| crystal | symmetry | functional | volume [Å³ per atom] |
|---|---|---|---|
| Ge4O12ThZn2 | P4/nbm | r2SCAN | 12.4 |